CoCrZrO5 (space group P4/nmm) | r2SCAN+U | formation energy per atom: -2.3 eV per atom
lithium rhenate(VII) (space group P63mc) | r²SCAN | formation energy per atom: -2.0 eV per atom [measured: LiReO4 (phase not stated): formation enthalpy = -1060.4 kJ/mol (298.15 K)]
Mg2Fe2Se5 (space group P2/c) | r2SCAN+rVV10 | formation energy per atom: -0.8 eV per atom
rock-salt TiN (space group Fm-3m) | GGA-PBEsol | formation energy per atom: -1.9 eV per atom [measured: formation enthalpy = -80.5 kcal/mol (face-centred cubic)]
Co3WN5 (space group I4/mmm) | r²SCAN | formation energy per atom: 0.1 eV per atom
FeRuSi (space group Pnma) | GGA-PBEsol | formation energy per atom: -0.4 eV per atom
CuMnTeO5F (space group Pna21) | r2SCAN+U | formation energy per atom: -1.5 eV per atom
ScTiMn4 (space group R3m) | r²SCAN | formation energy per atom: -0.1 eV per atom
GaAlTeSe2 (space group Cc) | rev-vdW-DF2 | formation energy per atom: -0.6 eV per atom
AgGaNb2S5 (space group P3m1) | r2SCAN+rVV10 | formation energy per atom: -1.0 eV per atom
KFeTe2 (space group I-42d) | r2SCAN+rVV10 | formation energy per atom: -0.5 eV per atom
Fe2AlVO6 (space group R3) | HSE | formation energy per atom: -2.3 eV per atom
W17Sb8 (space group P-3m1), no spin | r2SCAN+rVV10 | formation energy per atom: 0.2 eV per atom
RuSiO5 (space group C2/m) | r2SCAN+U | formation energy per atom: -1.7 eV per atom
Cu2MnTiO6 (space group P2/m) | r2SCAN+U | formation energy per atom: -1.9 eV per atom
La3Ag3Al2 (space group Cm) | r²SCAN | formation energy per atom: -0.4 eV per atom
Na3AcOs2Si2O12 (space group Pn-3) | HSE | formation energy per atom: -2.0 eV per atom
Ni3Sc2O6 (space group C2/m) | r2SCAN+U | formation energy per atom: -2.4 eV per atom
Cr4Si3 (space group P2) | r²SCAN | formation energy per atom: -0.2 eV per atom
Li4Fe4GeAs3 (space group P4mm) | r²SCAN | formation energy per atom: -0.4 eV per atom
VSn2 (space group Fddd) | r²SCAN | formation energy per atom: 0.0 eV per atom
Zr3CO4 (space group R-3m) | r2SCAN+rVV10 | formation energy per atom: -3.0 eV per atom
Sn3Se5 (space group Pnma) | r2SCAN+rVV10 | formation energy per atom: -0.4 eV per atom
ZnNbF6 (space group Pnma) | r²SCAN | formation energy per atom: -3.0 eV per atom